Calculated properties

diamond cubic silicon, (Cᵢ–Pt_Si) defect complex, charge +1, Cs symmetry, local vibrational mode: the highest of 2 by RPBE at r²SCAN's lattice → harmonic wavenumber for a supercell of 64 lattice sites with single-k-point sampling 983 1/cm
alpha-quartz silica, (Oᵢ–Hᵢ) defect complex, charge +1, C1 symmetry, local vibrational mode: the 2nd highest of 3, a bend or wag of H across its bond to O by r2SCAN meta-GGA → vibrational frequency in the harmonic approximation 1508 1/cm, harmonic frequency ω with the defect oxygen atom labeled as ¹⁸O instead of ¹⁶O 1505 1/cm, localized-mode frequency in the harmonic approximation with an O at 1.46 Å from the defect's O labeled as ¹⁸O rather than ¹⁶O 1506 1/cm
bare (0001)-oriented β-Si₃N₄ surface, band of the Si-N stretch of N bonded to Hf and two Si (mixed with the Hf-N stretch of N bonded to Hf and two Si; skeletal bend at Si bonded to four N; one mode per cell) at the reacting site after the step Hf(NEtMe)4 → Hf(NEtMe)3* + NEtMe*, supercell cross-section 1.5 nm² by r²SCAN+rVV10 (remark: such values missed their lab check in r2SCAN+rVV10; the product may have lower forms; less sure, as it couples to atoms that were held) → vibrational frequency in the harmonic approximation 772 1/cm, harmonic frequency with H replaced by D 772 1/cm
hydroxylated monoclinic HfO2(-111), with 2.3 terminal OH and 2.3 bridging OH per nm², band of the antisymmetric C-H stretch of CH3 bonded to Si (6 modes per cell) at the reacting site after the step O-H* + SiMe3Cl → O-SiMe3* + HCl, 1.3 nm² cell by r²SCAN+rVV10 (remark: such values missed their lab check in r2SCAN+rVV10; the product may have lower forms) → intensity-weighted harmonic frequency ΣI_iω_i/ΣI_i 3088 1/cm, anharmonic vibrational frequency in the Morse approximation 2960 1/cm, harmonic frequency with H replaced by D 2283 1/cm